First-principles data

Crystal  Space group  Case  Functional  Remark  Result
monoclinic hafnium dioxide  P2_1/c  Si_Hf–Nb_Hf pair, charge -1, spin 1, about C1 symmetry, nucleus: Nb with 7 O at 2.10 to 2.31 Å, part of the defect and with the most spin  DD-PBE0 on HSE06 geometries  not checked against measurements  nuclear quadrupole coupling constant for niobium-93 -59.3 MHz
H_i in a-In-Mg-Zn-O (In:Mg:Zn = 3:1:2)  -  Fermi level at the conduction band minimum, against ½H2  HSE  a learned potential made the glass; not checked against measurements; some of its traps are shallow in r2SCAN, and may ionise in a larger cell  site-to-site standard deviation of the formation energy in charge state -1 0.42 eV